DFT results

CuSnVS4 (Imma)
functional: r2SCAN meta-GGA
D(E_F): 0.19 per eV per atom

Sc4CoAu (C2/c)
functional: r2SCAN meta-GGA
optical dielectric constant (real part, 633 nm): 1.4
ε″(633 nm): 17